DFT results

| crystal | case | theory | remark | Se binding energy at fixed charge state q = +2 (free-atom reference, positive = bound) [eV] |
|---|---|---|---|---|
| an O vacancy with added Se near the interface of amorphous Al2O3 on amorphous InGaZnO4 | 0.2 Å into the amorphous InGaZnO4 from interface 1 | HISS | one site in one model; a lower structure may be missing; its depth differs with its charge; not checked against measurements | 1.37 |